Calculated properties

[DFT-r2SCAN] La2GaAl7 intermetallic [P-4m2]: stiffness matrix element C11 = 90.7 GPa, stiffness matrix element C12 = 51.1 GPa, stiffness matrix element C13 = 64.9 GPa, stiffness matrix element C33 = 108 GPa, stiffness matrix element C44 = 33.0 GPa, stiffness matrix element C66 = 39.6 GPa
[DFT-r2SCAN] BaCo2Ga2 [Fddd]: stiffness matrix element C11 = 56.5 GPa, stiffness matrix element C12 = 35.8 GPa, stiffness matrix element C13 = 47.9 GPa, stiffness matrix element C22 = 106 GPa, stiffness matrix element C23 = 62.2 GPa, stiffness matrix element C33 = 100 GPa